First-principles data

With LAK on r2SCAN geometries, we obtain for an O atom (bonded to 2 In and 2 Zn; 3.55 Å from the defect) at interstitial H (charge +1; as a hydroxyl; nearest metals Zn at 2.5 Å, Ga at 2.7 Å, In at 2.8 Å, Zn at 2.9 Å and Zn at 3.0 Å) in amorphous InGaZnO4 of low density (5.53 g/cm³) (remark: such values missed their lab check; a learned potential made the glass) a quadrupole coupling C_Q of ¹⁷O of 1.16 MHz.